Simulation summary

LAK on r²SCAN geometries gives a Ga atom (bonded to 4 O; 3.56 Å from the defect) at interstitial H (charge -1; as a hydroxyl; nearest metals Zn at 2.5 Å, In at 2.7 Å, In at 2.7 Å, Ga at 2.9 Å and Ga at 3.6 Å) in a-InGaZnO4 (low density, 4.75 g/cc) (remark: such values missed their lab check; a learned potential made the glass; it may ionize in a larger cell; metals trap two of the electrons, and in HSE06 such forms are almost never as stable as charge +1) a nuclear quadrupole coupling constant C_Q of ⁷¹Ga of 25.1 MHz.